DFT results

r2SCAN meta-GGA predicts that HgZn3S4 (Pmn21) has a number of electrons in occupied 5d states per Hg atom of 10, a mercury 5d band centre (filled states only, valence band top at zero) of -6.30 eV, a number of electrons in occupied 3d states per Zn atom of 10, a zinc 3d band centre (filled states only, valence band top at zero) of -6.22 eV, a number of electrons in occupied 3p states per S atom of 5.2 and a sulfur 3p band centre (filled states only, valence band top at zero) of -2.65 eV.
r2SCAN meta-GGA gives Sr2MgIr4Sb3 (P-4m2) a Fermi-level DOS including spin-orbit effects of 0.59 per eV per atom.
r2SCAN meta-GGA gives MnPd6Au2 (P-1) a product of resistivity and electron mean free path along the least favourable axis of 15.7 ×10⁻¹⁶ Ω m².
r2SCAN meta-GGA gives DyGa6 (P4/nbm) a number of electrons in occupied 5d states per Dy atom of 2.2, a normalized first moment of the occupied Dy 5d projected density of states about E_F of -2.64 eV, a number of electrons in occupied 4s states per Ga atom of 1.0, a normalized first moment of the occupied Ga 4s projected density of states about E_F of -6.58 eV, a number of electrons in occupied 4p states per Ga atom of 2.0 and a normalized first moment of the occupied Ga 4p projected density of states about E_F of -3.94 eV.
r2SCAN meta-GGA gives Pt12InSn3 (P4/mmm) a volume-normalized absorption cross section of a small nanosphere in water (400–700 nm) of 10 μm²/μm³ and a volume-normalized absorption cross section of a small nanosphere in water (700–1350 nm) of 2.1 μm²/μm³.
r2SCAN meta-GGA gives Na2SiS3 (P21/c) an energy offset between the first and second valence bands of 0.00 eV.
r2SCAN meta-GGA gives Ca2RuIr3Ge4 (P-4m2) a Ca-site V_zz of 0.33 ×10²¹ V/m², an asymmetry parameter of the electric field gradient at Ca of 0.01, a magnitude of the Ca quadrupole coupling constant of 0.323 MHz, a position of the highest-frequency peak in the calcium NQR spectrum of 0.069 MHz, a Ru-site V_zz of 6.91 ×10²¹ V/m² and an asymmetry parameter of the electric field gradient at Ru of 0.00.
r2SCAN meta-GGA predicts that Ca3Au4Al4 (Immm) (remark: metallic, and in good metals electrons carry most of the heat) has a B/G of 2.60, a longitudinal sound velocity of 4.08 km/s, a sound velocity v_T (shear mode) of 2.06 km/s, an average sound velocity of 2.30 km/s, a θ_D of 251 K and a minimum lattice thermal conductivity κ_min of 0.61 W/m·K.
r2SCAN+rVV10 predicts that ordered K0.5Na0.5SnI3 (R3) has a calculated band gap of 1.4 eV.
r2SCAN+U+rVV10 gives Mn2PdO6 (C2/m) an in-plane electron mass of 1.6 m_e, a density of states effective mass for electrons of 4.0 m_e, an effective density of states in the conduction band at 300 K of 2e+20 cm^-3, an E(next same-spin CB) − E(lowest CB) of 0.00 eV, a hole effective mass m_h* of 4.5 m_e and an in-plane effective mass of holes of 4.0 m_e.
r2SCAN meta-GGA predicts that double perovskite Ba2ScTaO6 has a dE_g/dP of 14.5 meV/GPa, a calculated ∂E_g/∂(ln V) of -2.37 eV, a calculated volume deformation potential of the minimum direct band gap of -2.37 eV and a K of 163 GPa.
r2SCAN meta-GGA gives Na2NbReO6 (P21/c) a Re–O nearest-neighbor distance of 1.93 Å, a Nb–O nearest-neighbor distance of 1.98 Å and a Na–O nearest-neighbor distance of 2.46 Å.
r2SCAN meta-GGA gives CuAuSe3 (Pnma) a density of states at the Fermi energy of 0.33 per eV per atom.
r2SCAN meta-GGA predicts that Zr9Cu2P4 (P4/mbm) has a Zr 4d PDOS at E_F (states/eV/Zr atom) of 1.07, a Cu 3d PDOS at E_F (states/eV/Cu atom) of 0.19 and a P 3p PDOS at E_F (states/eV/P atom) of 0.090.
r2SCAN+rVV10 predicts that Tl3PmBi2S6 (C2/m) has a conduction-band effective mass of 0.26 m_e.
r2SCAN+rVV10 predicts that Ba2MnSnTe5 (Cmc21) has a Bader volume averaged over Ba sites of 28.4 Å^3, a Bader volume averaged over Mn sites of 16.4 Å^3, a Bader volume averaged over Sn sites of 25.2 Å^3 and a Bader volume averaged over Te sites of 44.1 Å^3.